DFT results

Task: estimate the PBEsol result for Lu₇ScHf₆N₁₄ in R3̄.
Answer: electrical resistivity due to phonon scattering at 300 K along the least resistive direction 10.77 micro-ohm cm, ratio of the largest to the smallest principal resistivity 1.02, electron-phonon resistivity at 77 K in the Ziman approximation 0.91 micro-ohm cm, temperature coefficient of the phonon-limited resistivity at 300 K 0.469 % per K, electron momentum relaxation time at 300 K (Drude model) 11.8 fs and PBEsol plasma energy 6.16 eV